Computed values

trigonal Pb₂TeCl₂ (No. 164) by r²SCAN => formation energy -1.0 eV per atom
B19 AuCd (Pmma) by r²SCAN => formation energy -0.2 eV per atom; vs lab value: AuCd (phase not stated): formation enthalpy = -9.28 kcal/mol (298.15 K)
tetragonal Hf₂SiGeO₈ (No. 119) by r2SCAN+D3(BJ)-ATM => formation energy -3.2 eV per atom
monoclinic Ba₂MgIn₃ (No. 8) by PBEsol+D3(BJ) (remark: doubtful: it includes the strain energy of another functional's geometry) => formation energy -0.4 eV per atom
tetragonal CaLu₂SbN (No. 123) by PET-MAD-S 1.6 (machine-learned potential) => formation energy -1.2 eV per atom
monoclinic Ba₃Rh₆Zn₂Cd (No. 12) by HSE => formation energy -0.4 eV per atom
orthorhombic VZr₂CN₂ (No. 44) by GGA-PBEsol => formation energy -1.3 eV per atom
tetragonal LiYSe₂ (No. 141) by PET-OMat-S (machine-learned potential) => formation energy -1.7 eV per atom
rhombohedral praseodymium chromite (PrCrO₃) (No. 167) by r²SCAN => formation energy -3.1 eV per atom
BaSb2Te4 (R-3m) by optB86b-vdW => formation energy -0.5 eV per atom
LaNiAs (I41md) by SevenNet-0 (machine-learned potential) => formation energy -1.1 eV per atom
monoclinic Sr₃MoO₆ (No. 12) by r²SCAN => formation energy -2.9 eV per atom
Y2ZrAg3 (P-3m1) by r²SCAN => formation energy -0.2 eV per atom
rhombohedral MgHg₄S₃Te₂ (No. 160) by HSE => formation energy -0.4 eV per atom
triclinic Rb₂Sb₂SSe₃ (No. 1) by r2SCAN+D3(BJ) (remark: doubtful: it includes the strain energy of another functional's geometry) => formation energy -0.8 eV per atom
Hf4PtPd (P4/mmm) by MACE-MPA-0 (machine-learned potential) => formation energy -0.6 eV per atom